V_O defect in the interface region of a-ZrO2 on a-Al2O3, 4.1 Å deep in the a-Al2O3 layer measured from interface 1, bonded to 3 Al by HISS (remark: one site in one model; a nearby site is lower; a lower state of another sort isn't counted; includes a wider rearrangement of the stack; not converged with the cell's size; a lower structure may be missing; the same calculation in HSE06 missed its lab check) -> transition level above valence band of amorphous ZrO2 (+2/+1) 4.88 eV